Formula	Space group	Functional	Result
In4AsP3	Amm2	r²SCAN+rVV10	nearest neighbours (In–P) 2.55 Å; nearest neighbours (In–As) 2.60 Å
B1 hafnium(IV) carbide	-	r2SCAN	nearest neighbours (Hf–C) 2.32 Å
γ-tristrontium tungstate	-	r2SCAN	nearest neighbours (W–O) 1.85 Å; nearest neighbours (Sr–O) 2.37 Å
Co3CrO8	C2/m	r²SCAN+U+rVV10	nearest neighbours (Co–O) 1.86 Å; nearest neighbours (Cr–O) 1.89 Å
ZrTaTe4	C2/m	r²SCAN+rVV10	nearest neighbours (Ta–Te) 2.81 Å; nearest neighbours (Zr–Te) 2.88 Å
Ca4Ni3C5	C2/m	r2SCAN	nearest neighbours (C–C) 1.29 Å; nearest neighbours (Ni–C) 1.79 Å; nearest neighbours (Ca–C) 2.55 Å
In2O(PO4)	P-1	r2SCAN	nearest neighbours (P–O) 1.53 Å; nearest neighbours (In–O) 2.12 Å
BaCuSF (barium copper sulfide fluoride)	P4/nmm	r2SCAN	nearest neighbours (Cu–S) 2.42 Å; nearest neighbours (Ba–F) 2.61 Å
AlPS4 (aluminium thiophosphate)	C2/m	r²SCAN+rVV10	nearest neighbours (P–S) 2.03 Å; nearest neighbours (Al–S) 2.36 Å
Ta2MoS6	Cm	r²SCAN+rVV10	nearest neighbours (Mo–S) 2.43 Å; nearest neighbours (Ta–S) 2.45 Å
RbBF4 (rubidium fluoroborate)	Pnma	r2SCAN	nearest neighbours (B–F) 1.39 Å; nearest neighbours (Rb–F) 2.89 Å
Sr2PtZn	R3m	r²SCAN+rVV10	nearest neighbours (Pt–Zn) 2.54 Å; nearest neighbours (Sr–Pt) 3.22 Å; nearest neighbours (Sr–Zn) 3.22 Å